Computed values

Formula  Symmetry  Case  Theory  MLIP work of adhesion Wad with Al(111) (MLIP-relaxed structure, no DFT relaxation) [J m-2]
Ta3Ni5Si  #193  partner: Al(111)  a learned potential, on a structure that it relaxed and DFT didn't  4.45